Calculated properties

uranium disilicide (USi$_2$) [I4$_1$/amd, no. 141], (100) facet, 5.8 Å thick film
functional: HSEsol
remark: doubtful: it includes the strain energy of another functional's geometry
specific surface energy: 1.82 J/m²

LaHg$_2$(11$\bar{2}$0) surface [P6/mmm, no. 191], 12.5 Å thick film
functional: PET-OMAD-S (machine-learned potential)
specific surface energy: 0.83 J/m²

CrIrNi(010) surface [P2$_1$/m, no. 11], 8.3 Å thick film
functional: DFT-PBEsol
specific surface energy: 2.76 J/m²

UPt(11$\bar{2}$0) surface [R$\bar{3}$m, no. 166], 7.1 Å thick film
functional: MACE-MPA-0 (machine-learned potential)
specific surface energy: 1.56 J/m²

double perovskite In$_2$MnNiO$_6$(010) surface, 8.0 Å thick film
functional: DFT-PBEsol
specific surface energy: 1.38 J/m²

BaPdZn$_2$(001) surface [Cmcm, no. 63], 11.3 Å thick film
functional: r2SCAN+SOC
remark: doubtful: it includes the strain energy of another functional's geometry
specific surface energy: 0.74 J/m²

IrCu$_2$(0001) surface [P$\bar{3}$m1, no. 164], 18.8 Å thick film
functional: PET-OMat-S (machine-learned potential)
specific surface energy: 1.79 J/m²

Hf$_4$RuZn$_3$(110) surface [P4/mmm, no. 123], 4.6 Å thick film
functional: DFT-PBEsol
specific surface energy: 1.99 J/m²